crystal  symmetry  functional  formation energy [eV/atom]
Nb<sub>2</sub>Mo<sub>4</sub>N<sub>3</sub>  C2/m, no. 12  GGA-PBE  -0.52